Calculated properties

| Crystal | Theory | Longest bonded Si-I distance [Å] |
|---|---|---|
| gaseous SiI3CH2CHCH2 | PBE0-D3(BJ) | 2.44 |